DFT results

Within GFN1-xTB (tight binding), ordered W0.25Mo0.75S2 (space group Pmm2) (under +1.8% shear between [100] and [010]) (remark: doubtful: it relaxed to a cell whose proportions differ from the given one's by over 8%) is found to have an energy relative to the unstrained cell of 0.146 meV/atom and a shear stress of 0.147 GPa.
Within PBEsol, ordered Hf0.75Ti0.25N (space group Pm-3m) is found to have a density of states within about 0.2 eV of the Fermi level of 0.367 states/eV per atom.
ordered Ga0.5Al0.5N (space group Cm) was studied in SevenNet-l3i5 (machine-learned potential), where its volume equals 11.2 Å³ per atom.
Within r2SCAN, Pb3Sn2Si3 (space group P3m1) (under 2 GPa pressure) is found to have a density of states within about 0.2 eV of the Fermi level of 0.257 states/eV per atom.
Ni6NbTa6C8 (space group P6/m) was studied in PBE, where its lattice constant a equals 9.614 Å and its lattice constant c equals 2.993 Å.
gamma-indium monoselenide (space group R3m) (under 1.5 GPa pressure) was studied in r²SCAN+D3(BJ), where its volume equals 28.1 Å³ per atom.
FeMnCr4B4 (space group P4/m) (lattice fixed to that of Mo4MnFeB4) was studied in r2SCAN, where its density of states within about 0.2 eV of the Fermi level equals 0.620 states/eV per atom, its spin polarisation near the Fermi level equals 39.81 % and its largest spin moment on one atom equals 2.868 μB.
Within PBEsol, ordered Hf0.25Zr0.75O2 (space group P-4m2) (uniaxially strained by +1% along [110]) is found to have an energy relative to the unstrained cell of 1.373 meV/atom and a uniaxial stress, positive in tension of 4.307 GPa.
PtNi5 (space group P-3m1) was studied in PBE, where its density of states within about 0.2 eV of the Fermi level equals 1.594 states/eV per atom, its spin polarisation near the Fermi level equals -78.02 % and its largest spin moment on one atom equals 0.728 μB.
WMoS2Se2 (space group Cm) (+3.6% shear strain between [010] and [001]) was studied in PET-MAD-S 1.6+D3(BJ) (machine-learned potential), where its energy relative to the unstrained cell equals 6.347 meV/atom and its shear stress equals 2.941 GPa.
Al2InN3 (space group P3m1) was studied in PBEsol, where its lattice constant a equals 3.244 Å, its lattice constant c equals 15.88 Å, its density equals 4.837 g/cm³, its mean distance to the nearest neighbour equals 1.939 Å, its shortest distance from Al to its first shell of neighbours equals 1.875 Å and its longest distance from Al to its first shell of neighbours equals 1.955 Å.
Nb7MoN8 (space group Pmm2) was studied in r2SCAN, where its lattice constant a equals 2.959 Å, its lattice constant b equals 11.17 Å, its lattice constant c equals 5.118 Å, its density equals 8.422 g/cm³, its mean distance to the nearest neighbour equals 2.195 Å and its shortest distance from N to its first shell of neighbours equals 2.177 Å.